DFT results

compound	system	method	remark	average high-frequency dielectric constant ε$_{∞}$
polar orthorhombic (Pca21) ZrO$_{2}$ with Al on 18.8% of the cation sites and compensating vacancies on 4.69% of the O sites	stress-free, one quasi-random Zr26Al6O61 cell	HSE	not checked against measurements; the polar phase is strongly distorted	4.36
polar orthorhombic (Pca21) Hf$_{0.5}$Zr$_{0.5}$O$_{2}$ with Ge on 3.12% of the cation sites	stress-free, one quasi-random Zr16Hf15GeO64 cell	HSE	not checked against measurements	4.54
polar Pca2₁ ZrO$_{2}$ with cation-site Gd and anion-site F fractions of 12.5% and 6.25% respectively	stress-free, one quasi-random Zr28Gd4O60F4 cell	r²SCAN	not checked against measurements	4.80
ZrO$_{2}$:Ti (18.8 cat%) in the monoclinic P21/c phase	stress-free, one quasi-random Zr26Ti6O64 cell	r²SCAN	not checked against measurements	5.12
P21/c monoclinic phase of ZrO$_{2}$ with Zn dopants at 3.12% of cation sites and charge-neutralizing O vacancies at 1.56% of sites	stress-free, one quasi-random Zr31ZnO63 cell	GGA-PBEsol	not checked against measurements	5.25
tetragonal polymorph of HfO$_{2}$ (P42/nmc) with cerium replacing 37.5% of the host cations	stress-free, one quasi-random Hf20Ce12O64 cell	GGA-PBEsol	not checked against measurements; the tetragonal cell is distorted, and is tetragonal only on average	6.21
Hf$_{0.5}$Zr$_{0.5}$O$_{2}$ in the tetragonal P42/nmc structure with Zn replacing 3.12% of the cations, charge-balanced by vacancies on 1.56% of the O sites	clamped to the polar phase's (111) plane at 0% biaxial strain, in its own lowest orientation, one quasi-random Zr16Hf15ZnO63 cell	DFT-LDA	not checked against measurements	5.36
ZrO$_{2}$ in the tetragonal P42/nmc structure with La replacing 6.25% of the cations, charge-balanced by vacancies on 1.56% of the O sites	clamped to the polar phase's (111) plane at +2% biaxial strain, in its own lowest orientation, one quasi-random Zr30La2O63 cell	r²SCAN	not checked against measurements; the tetragonal cell is distorted, and is tetragonal only on average	4.97
tetragonal ZrO$_{2}$ (P42/nmc) whose cation sites are 6.25% La and 3.12% Ge and whose O sites are 1.56% vacant for charge compensation	stress-free, one quasi-random Zr29La2GeO63 cell	DFT-LDA	not checked against measurements	5.47
tetragonal (P42/nmc) ZrO2 with Y on 12.5% of the cation sites and compensating vacancies on 3.12% of the O sites, with the dopants clustered on neighbouring sites	stress-free, Zr28Y4O62 cell	r2SCAN+rVV10	-	4.95
P21/c monoclinic phase of ZrO$_{2}$ with Cd dopants at 6.25% of cation sites and charge-neutralizing O vacancies at 3.12% of sites	stress-free, one quasi-random Zr30Cd2O62 cell	DFT-LDA	not checked against measurements	5.21
HfO$_{2}$, tetragonal, S.G. P42/nmc, cation sites 6.25% Sc and 6.25% Ta	stress-free, one quasi-random Hf28Sc2Ta2O64 cell	r2SCAN+rVV10	not checked against measurements; the cell is held, and may deform if free	4.80